Simulation summary

Compound; Space group; System; Method; Remark; Result
zirconium trialuminide; I4/mmm; Ru substituting for Al, Al site (4c) in the ZrAl3-type structure; PBEsol + defect scattering theory; not checked against measurements; isotropic average of the dilute-limit defect resistivity per at.% 49.1 μΩ cm per at.%
silicon (100) surface in the 2×1 reconstruction with one hydrogen atom bonded to each dimer atom; -; "Cl atom (bonded to Nb; Cl-Nb 2.26 Å) of intact adsorbed NbCl5, coverage 0.85 × 10¹⁴ cm⁻²"; r2SCAN on r2SCAN+rVV10 geometries; less sure, as electrons probably drifted into a level that the hole pulls down; "Q_Bader of Cl (final state, incl. core-hole charge) 0.12 e; extra electrons in the adsorbate's Bader volumes with the core hole relative to the ground state (overestimate of charge transfer) 0.21"